Computed values

isolated slab with 6 metal-atom layers built from bulk P21/c ZrO2 in the (001) orientation, 3 H2O adsorbed on each surface per 27 Å² cell
functional: r²SCAN+rVV10
remark: not checked against measurements
mean metal–ligand bond length of surface H2O species attached to 1 metal centre: 2.44 angstrom
average Bader charge on surface H2O species coordinated to 1 metal atom: -0.03 e